DFT results

| compound | space group | system | theory | formation enthalpy [eV atom⁻¹] | expt. |
|---|---|---|---|---|---|
| orthorhombic Bi2 Cs2 Zr1 | No. 72 | - | DFT-r2SCAN | -0.55 | - |
| monoclinic Ge1 Hf3 O16 Ti4 | No. 13 | - | DFT-r2SCAN | -3.30 | - |
| trigonal B4 N3 Sc4 Ti1 | No. 164 | - | DFT-r2SCAN | -1.56 | - |
| 2H-GeSi | - | - | DFT-r2SCAN | 0.03 | - |
| orthorhombic B3 Be1 Co1 | No. 31 | - | DFT-PBEsol | -0.09 | - |
| monoclinic As1 K1 O7 P2 | No. 15 | - | DFT-r2SCAN | -2.09 | - |
| monoclinic Cs1 Cu1 Hf1 Te3 | No. 11 | - | r²SCAN+rVV10 | -0.93 | - |
| monoclinic Mo1 O7 Sr1 W1 | No. 14 | - | DFT-r2SCAN | -2.54 | - |
| orthorhombic Ca1 Ge4 Li4 | No. 65 | non-spin-polarized | DFT-r2SCAN | -0.26 | - |
| InSb3O6 | P21/c | - | r²SCAN+rVV10 | -1.50 | - |
| orthorhombic Ba1 I2 O6 | No. 43 | - | r²SCAN+rVV10 | -1.16 | Ba1 I2 O6 (C2/c): formation enthalpy = -1027 kJ/mol (298 K) |
| orthorhombic Li2 Si3 Th2 | No. 63 | - | DFT-r2SCAN | -0.59 | - |
| Ta6W | Cmmm | - | DFT-r2SCAN | 0.07 | - |
| orthorhombic Ge1 Na2 S3 | No. 41 | - | DFT-r2SCAN | -1.00 | - |
| hexagonal Mg2 Mo3 O8 | No. 186 | - | DFT-HSE06 | -2.26 | - |
| trigonal Al3 C7 Zr5 | No. 156 | - | DFT-r2SCAN | -0.75 | - |